First-principles data

formula & space group & system & functional & remark & result \\
\hline
isolated neutral F–K atom pair & - & best candidate found for the electronic ground state & scalar-relativistic r2SCAN & - & energy of the next electron configuration found above the lowest (0.125 Å apart) 0.34 eV; energy of the next electron configuration found above the lowest (0.15 Å apart) 0.79 eV; energy of the next electron configuration found above the lowest (0.2 Å apart) 0.83 eV; energy of the next electron configuration found above the lowest (0.25 Å apart) 0.63 eV; energy of the next electron configuration found above the lowest (0.3 Å apart) 0.98 eV; energy of the next electron configuration found above the lowest (0.4 Å apart) 0.94 eV \\
gas-phase reaction Co(EtCp)2 → Co + [CH3][CH2][C]1[CH][CH][CH]([CH]2[CH][CH][CH][C]2[CH2][CH3])[CH]1 & - & - & optB88-vdW//PBE0-D3(BJ) & the same calculation in ωB97M-V missed its lab check on main-group barriers; the saddle lies below the separated products; a ground state's spin is unsure; a bond opens before this saddle, over an unknown barrier; the products need a change of spin & activation enthalpy at 298 K (one step) 252.7 kJ/mol \\
Mg substituting for W in free-standing monolayer 2H-WS$_{2}$ & - & - & dielectric-dependent range-separated hybrid r2SCAN & such values missed their lab check & transition level above valence band (-1/-2) 2.56 eV; transition level below conduction band (-1/-2) 0.37 eV; transition level relative to the vacuum level (-1/-2) -3.87 eV \\
methylated amorphous SiO$_{2}$ with 2.8 Si-CH$_{3}$/nm² and 1.4 OH/nm² (model of SiOCH) & - & (tert-butylimido)tris(dimethylamido)tantalum adsorbed on a full inhibitor layer of (dimethylamino)trimethylsilane (bound by SiMe3(NMe2) + H* → SiC3H9* + C2H7N; 0.7 per nm²), 1.45 nm² supercell & transition-state theory on optB88-vdW//r2SCAN+rVV10 & not checked against measurements; one patch of a glass that a learned potential made; the slab may have a lower form; with estimated vibrations & Arrhenius activation energy of molecular desorption (250 °C) 1.17 eV; log10 of the rate constant of molecular desorption in s⁻¹ (150 °C) 5.8; log10 of the rate constant of molecular desorption in s⁻¹ (250 °C) 8.5; log10 of the rate constant of molecular desorption in s⁻¹ (350 °C) 10.3 \\
4H-silicon carbide & - & antisite silicon on the carbon sublattice paired with the oxygen interstitial, 4H polytype, charge 0, C1 symmetry, local vibrational mode: the 2nd highest of 3 found about its light atoms, an asymmetric Si-Si-Si stretch, in a phonon gap & PBEsol at r2SCAN's lattice & its lab check passed, but had no case like this; the structure changed as it relaxed & harmonic wavenumber 676 cm-1 \\
ordered Ge$_{0.25}$Si$_{0.75}$ & No. 115 & silicon-site arsenic, chemically ordered alloy, 2g lattice site, coordination shell of 2 Si and 2 Ge with mean radius 2.38 Å, atoms exchanged with the pure elemental phases & HSE06 hybrid DFT & not checked against measurements & formation energy with Fermi level in mid gap 0.11 eV; most stable charge with Fermi level in mid gap 1 e; formation energy with Fermi level at valence band top (charge +1) -0.35 eV; formation energy with Fermi level at valence band top (charge 0) 0.48 eV \\
a-In–Ga–Zn–O with cation ratio In:Ga:Zn = 4:1:1 & - & In atom (neighbours O at 2.04, 2.05, 2.05 and 2.09 Å; nearest metal Zn at 3.24 Å; 4.51 Å from the defect) at an O vacancy (charge +1; the missing O was bonded to 1 In, 1 Ga and 2 Zn; nearest metals Ga at 1.7 Å, Zn at 2.3 Å, In at 2.4 Å, Zn at 2.5 Å and Zn at 3.3 Å) & HSE06 on r2SCAN geometries & a learned potential made the glass; it may ionize in a larger cell; this form is never the stable one in HSE06 & net s spin on the atom (in its PAW sphere) 0.002 electrons; net p spin on the atom (in its PAW sphere) 0.001 electrons; net d spin on the atom (in its PAW sphere) 0.000 electrons \\
second intermediate in the aqueous cleavage of the Si-O bond of Si(OH)F2-OSi(OH)3 (a cluster model of SiO2) by HF with H3O⁺ & - & 3 further explicit waters, etchant at 1 mol/L, its parts already together, associative path; at this point: adduct & B3LYP-D4/C-PCM & - & Si-O distance (bond to the leaving group) 1.873 Å \\
InMe3 adsorbed on amorphous HfO2 with 6.7 F per nm² & - & molecular adsorption, coverage 0.84 nm⁻² & ωB97M-V//r2SCAN+rVV10 & not checked against measurements; one small patch, and a learned potential made the glass; the surface is metastable, as it has a lower form & adsorption energy (negative if bound) -1.31 eV \\
(2×2) phase of fcc-site O on Ir(111) at 1/4 ML coverage & - & C atom (bonded to H, 2 C and Ru, and to Ir of the surface) of intact adsorbed RuCp2, surface coverage 0.98 nm⁻² & r2SCAN ΔSCF on r2SCAN+rVV10 geometries & not checked against measurements; partly dissociated, with a bond stretched by over 18% & core-level C 1s binding-energy shift (relative to C bonded to H, 2 C and Ru in gaseous RuCp2, after adding the adsorbate-free surface's work function) 0.61 eV; initial-state part of the C 1s shift (relative to C bonded to H, 2 C and Ru in gaseous RuCp2, after adding the adsorbate-free surface's work function) 2.78 eV; final-state (screening) part of the C 1s shift (relative to C bonded to H, 2 C and Ru in gaseous RuCp2, after adding the adsorbate-free surface's work function) -2.17 eV \\
the reaction Mo(NH2)Cl4* → Mo(NH2)Cl3* + Cl* on Mo/N-terminated β-Mo2N(001) & - & - & harmonic transition-state theory on r2SCAN+rVV10//rev-vdW-DF2 & the same calculation in rev-vdW-DF2 missed its lab check on barriers; may include the slab's own magnetism & log10 of the forward rate constant in s⁻¹ (200 °C) 10.1; log10 of the forward rate constant in s⁻¹ (300 °C) 10.6; log10 of the forward rate constant in s⁻¹ (400 °C) 10.9; log10 of the backward rate constant in s⁻¹ (300 °C, per site at unit coverages) 3.5 \\
atomic argon (one atom) on free-standing pristine ML 1H-MoS$_{2}$ & - & - & rev-vdW-DF2 on r2SCAN+rVV10 geometries & r2SCAN+rVV10 missed its lab check on the few such cases measured & adsorption energy (in its physisorption well, negative if bound) -0.090 eV \\
reaction HCl* + O* → OH* + Cl* on Si-terminated TaSi$_{2}$(10-12) & - & - & harmonic transition-state theory on rev-vdW-DF2 & this method missed its lab check on barriers; the surface itself rearranges & log10 of the forward rate constant in s⁻¹ (200 °C, per site at unit coverages) 9.3; log10 of the forward rate constant in s⁻¹ (300 °C, per site at unit coverages) 9.6; log10 of the forward rate constant in s⁻¹ (400 °C, per site at unit coverages) 9.8; log10 of the backward rate constant in s⁻¹ (300 °C, per site at unit coverages) 5.7 \\
Si3N4 & - & recoiling N atom, β-Si3N4 structure, on a threefold axis, bonded to 3 Si, 182-atom cell at 0 K, kicked along [0.03 -0.27 0.24 1], 41° from pointing at a bonded neighbour, on a line that passes 0.9 Å from the N atom 2.7 Å ahead, one trajectory after a recoil of 17.2 eV & PBEsol on r2SCAN geometries & not checked against measurements & potential energy over the perfect crystal's (at the trajectory's highest frame) 13.14 eV \\
B2 TiBe & - & - & PBEsol + Boltzmann transport with electron-phonon scattering & the same calculation in r2SCAN missed its lab check on Hall coefficients for a constant mean free path & ordinary weak-field Hall coefficient at 295 K (negative if electron-like) 17.5 ×10⁻¹⁰ m³/C; phonon-limited Hall mobility at 295 K 75 cm²/(V s) \\
diffusion of the Al self-interstitial along the Σ3 (111)[1-10] symmetric tilt grain boundary in CsCl-type RuAl & - & - & RPBE & not checked against measurements; the defect's lowest form includes an antisite, and might come apart & segregation energy from the same defect in bulk RuAl (negative if bound) -3.78 eV \\
InGaZnO$_{4}$ with an amorphous structure & - & O atom (bonded to 1 Ga and 2 Zn; 2.93 Å from the defect) at an O vacancy holding one H (charge -1; as H on metal; the missing O was bonded to 1 In and 3 Zn; nearest metals Zn at 1.7 Å, Zn at 1.9 Å, Zn at 2.6 Å, In at 3.1 Å and Ga at 3.3 Å) & HSE06 on r2SCAN geometries & such values missed their lab check; a learned potential made the glass; metals trap two of the electrons, and in HSE06 such forms are almost never as stable as charge +1 & quadrupole coupling C_Q of ¹⁷O 4.89 MHz \\
the gas-phase silylation Ga(CH3)3 + SiHCl3 → Ga(SiCl3)(CH3)2 + CH4 & - & - & CCSD(T)//ωB97X-D3(BJ) & not checked against measurements; its basis overbinds saddles with such heavy atoms, so the barrier is probably too low & activation enthalpy at 298 K (from separated reactants, singlet path) 132.4 kJ/mol \\
F-transfer step from adsorbed Al(CH$_{3}$)F$_{2}$ to the Mo(111) surface, Al(CH$_{3}$)F$_{2}$* → Al(CH$_{3}$)F* + F* & - & - & optB88-vdW//rev-vdW-DF2 & the same calculation in rev-vdW-DF2 missed its lab check & activation barrier from the adsorbed reactant 0.84 eV; energy of the transition state relative to the gas-phase reactant -2.11 eV \\
GaN(0001) with 0.75 ML NH$_{2}$ and 0.25 ML NH$_{3}$ on the top-layer Ga atoms & - & band of the umbrella of NH3 bonded to Ga (3 modes per cell), cell area 1.0 nm² & rev-vdW-DF2 & the slab has an unscreened polarization field & harmonic wavenumber (intensity-weighted mean) 1243 cm-1 \\
VSi2 & P6222 & Ge on Si's site & LAK + defect scattering theory & not checked against measurements; only the initial slope, as a whole at.% may add far less & residual resistivity in the dilute limit (averaged over directions) 2.31 μΩ cm per at.% \\
a free-standing (001) film of 6 cation layers cut from β (C2/m) Ga2O3 & - & indexed on a 12.2 × 3.0 × 5.8 Å cell, 2×1 cell, with 1 H2O taken up on each face per 37 Å² cell & r2SCAN on r2SCAN+rVV10 geometries & not checked against measurements & energy relative to the bulk β (C2/m) phase and free H2O at 0 K 120.9 meV per cation \\
Ni(cyclo[CCHCHCHCH])(NO) adsorbed on Ni(111) & - & - & rev-vdW-DF2 & this method missed its lab check; a ligand is bound by another atom than usual & formation energy (against Ni(s), CH4(g), NH3(g), H2O(g) and H2(g)) 6.97 eV \\
Mo(NMe2)4 adsorbed on hydroxylated α-Al2O3(0001), with 15.3 bridging OH per nm² & - & molecular adsorption, coverage 0.73 nm⁻² & HSE06-D3//r2SCAN+rVV10 & not checked against measurements & adsorption energy (negative if bound) -0.93 eV \\